Calculated properties

formula & space group & method & shear modulus [GPa] & Young's modulus [GPa] \\
\hline
LiBO$_{2}$ & #122 & r2SCAN & 121 & 294 \\
Sr4Al6WO16 & I-4 & r2SCAN & 44 & 111 \\
tin phosphide Sn$_{4}$P$_{3}$ & #166 & PBEsol & 40 & 98 \\
Cs2CdGeSe4 & C2/c & r²SCAN+rVV10 & 9 & 23 \\
YZnAsO & #166 & r²SCAN+rVV10 & 56 & 141 \\
TiNF & Pmmn & r²SCAN+rVV10 & 59 & 144 \\
Sc4Ir7As6 & Im-3m & r2SCAN & 66 & 178 \\
Y3O4I & P4/mmm & r2SCAN & 26 & 70 \\
Bi2NiMnO6 & P21/c & r²SCAN+U & 68 & 177 \\
lutetium selenide Lu$_{3}$Se$_{4}$ & #139 & r²SCAN+rVV10 & 49 & 120 \\
calcium iridium nitride Ca$_{3}$IrN$_{3}$ & #63 & r2SCAN & 57 & 143 \\
intermetallic MgRu$_{2}$Ir$_{3}$ & #99 & r2SCAN & 155 & 387 \\
titanium tantalum oxide TiTaO$_{4}$ & #65 & r2SCAN & 104 & 270 \\
intermetallic Cs$_{8}$AuTl$_{6}$In$_{5}$ & #167 & r²SCAN+rVV10 & 6 & 14 \\
holmium copper oxide HoCuO$_{3}$ & #62 & r²SCAN+U & 88 & 229 \\
Mo$_{4}$N$_{3}$H & #194 & PBEsol & 210 & 526 \\
schafarzikite-type NiSb$_{2}$O$_{4}$ & - & r²SCAN+U & 22 & 59 \\
sodium indium iridium sulfide Na$_{2}$InIrS$_{4}$ & #166 & r2SCAN & 40 & 99 \\
magnesium scandium zirconium nitride Mg$_{2}$Sc$_{4}$Zr$_{3}$N$_{9}$ & #71 & r2SCAN & 162 & 389 \\
MgHf$_{3}$CN$_{3}$ & #221 & r2SCAN & 198 & 469 \\
intermetallic K$_{2}$AgAu$_{2}$ & #44 & r²SCAN+rVV10 & 15 & 41 \\
Hf$_{2}$SnGeO$_{8}$ & #121 & r2SCAN & 66.4 & 181 \\
platinum titanium oxide Pt$_{2}$TiO$_{6}$ & #18 & r²SCAN+U & 102 & 267 \\
intermetallic TaFeRuIn & #216 & r2SCAN & 74 & 194 \\
magnesium zinc sulfide Mg$_{2}$ZnS$_{3}$ & #36 & r2SCAN & 24 & 65 \\
bismuth aluminum selenide BiAlSe$_{2}$ & #166 & r2SCAN & 23 & 63 \\
barium silver phosphide Ba$_{8}$AgP$_{5}$ & #11 & r²SCAN+rVV10 & 13 & 34 \\
GeB$_{2}$Te & #122 & r2SCAN & 102 & 232 \\
C14 Laves phase ZrTc$_{2}$ & - & r2SCAN & 33.8 & 96.7 \\
lithium erbium selenide LiErSe$_{2}$ & #166 & r2SCAN & 29 & 71 \\
WIrPt & Imm2 & r2SCAN & 170 & 436 \\
intermetallic LaAu$_{3}$In$_{2}$ & #194 & r2SCAN & 23 & 62 \\